{"compound": "GeSnC", "space_group": "#119", "method": "HSE06", "electronic DOS in a window of about ±0.2 eV centered on the Fermi energy [states/eV per atom]": 0.209}
{"compound": "Ru₂NbTi₃", "space_group": "#123", "method": "PBEsol", "electronic DOS in a window of about ±0.2 eV centered on the Fermi energy [states/eV per atom]": 0.638, "Hill-averaged shear modulus GH [GPa]": 85.88, "Young's modulus (Voigt–Reuss–Hill average) [GPa]": 224.6, "second-order elastic constant C11 [GPa]": 358.4, "second-order elastic constant C12 [GPa]": 131.7, "second-order elastic constant C13 [GPa]": 126.5}
{"compound": "Pt₆MnCr", "space_group": "#123", "method": "TPSS", "electronic DOS in a window of about ±0.2 eV centered on the Fermi energy [states/eV per atom]": 1.024, "spin polarisation in the vicinity of the Fermi level [%]": 42.24, "maximum local spin moment [Bohr magnetons]": 3.808}
{"compound": "TaNi6Sb", "space_group": "P4/mmm", "method": "PBEsol", "electronic DOS in a window of about ±0.2 eV centered on the Fermi energy [states/eV per atom]": 0.746, "Hill-averaged shear modulus GH [GPa]": 84.30, "Young's modulus (Voigt–Reuss–Hill average) [GPa]": 223.2, "second-order elastic constant C11 [GPa]": 307.5, "second-order elastic constant C12 [GPa]": 167.7, "second-order elastic constant C13 [GPa]": 167.0}
{"compound": "Pd₆MnNb", "space_group": "#123", "system": "at 10 GPa", "method": "r2SCAN", "electronic DOS in a window of about ±0.2 eV centered on the Fermi energy [states/eV per atom]": 0.297, "spin polarisation in the vicinity of the Fermi level [%]": 19.44, "Hill-averaged shear modulus GH [GPa]": 99.75, "Young's modulus (Voigt–Reuss–Hill average) [GPa]": 262.2, "second-order elastic constant C11 [GPa]": 326.4, "second-order elastic constant C12 [GPa]": 191.8}
{"compound": "In₄AgLiSr₂Si₂", "space_group": "#38", "method": "PBEsol", "electronic DOS in a window of about ±0.2 eV centered on the Fermi energy [states/eV per atom]": 0.235}
{"compound": "SnAlV₄", "space_group": "#97", "method": "PBEsol", "electronic DOS in a window of about ±0.2 eV centered on the Fermi energy [states/eV per atom]": 1.025, "Hill-averaged shear modulus GH [GPa]": 30.93, "Young's modulus (Voigt–Reuss–Hill average) [GPa]": 86.53, "second-order elastic constant C11 [GPa]": 179.2, "second-order elastic constant C12 [GPa]": 139.7, "second-order elastic constant C13 [GPa]": 90.89}
{"compound": "Cu₂Ru", "space_group": "#164", "method": "mBEEF", "electronic DOS in a window of about ±0.2 eV centered on the Fermi energy [states/eV per atom]": 0.752, "mean Fermi speed [10⁵ m/s]": 4.595}
{"compound": "Ru₂ScP₂", "space_group": "#139", "method": "LDA", "electronic DOS in a window of about ±0.2 eV centered on the Fermi energy [states/eV per atom]": 0.413}
{"compound": "Ca2SnBiO6", "space_group": "R3", "method": "MS2", "electronic DOS in a window of about ±0.2 eV centered on the Fermi energy [states/eV per atom]": 0.243}
{"compound": "Ni₅AuPt₄", "space_group": "#123", "method": "LDA", "electronic DOS in a window of about ±0.2 eV centered on the Fermi energy [states/eV per atom]": 1.635, "spin polarisation in the vicinity of the Fermi level [%]": -27.84, "maximum local spin moment [Bohr magnetons]": 0.531}
{"compound": "BaCu2GaS4", "space_group": "I-42m", "method": "AM05", "electronic DOS in a window of about ±0.2 eV centered on the Fermi energy [states/eV per atom]": 0.484}